DFT results

formula & space group & system & method & remark & energy of the lowest-lying plasmon mode for the most conducting or the mean polarization [eV] \\
\hline
ScCl & R$\bar{3}$m, #166 & - & r²SCAN+rVV10, for the best-conducting or the mean polarisation & - & 0.52 \\
PdYCa & Pnma, #62 & wavelength: 633, thickness: 10 & PBE, for the best-conducting or the mean polarisation & - & 10.61 \\
PtBa & P6$_{3}$/mmc, #194 & - & r²SCAN+rVV10, for the best-conducting or the mean polarisation & above a zero of ε1 at 0.24 eV that is too damped to count & 7.74 \\
In$_{2}$Mg$_{4}$Cs$_{2}$P$_{3}$ & I4/mmm, #139 & - & r²SCAN+rVV10, for the best-conducting or the mean polarisation & - & 2.27 \\
GaZnCa & Imm2, #44 & - & r²SCAN, for the best-conducting or the mean polarisation & - & 12.85 \\
GaCuMg & Imma, #74 & - & r²SCAN, for the best-conducting or the mean polarisation & - & 14.01 \\
layered perovskite MoSr$_{2}$O$_{4}$ & I4/mmm, #139 & - & r²SCAN+rVV10, for the best-conducting or the mean polarisation & - & 0.96 \\
ThCl2 & R-3m & - & r²SCAN, for the best-conducting or the mean polarisation & - & 2.53 \\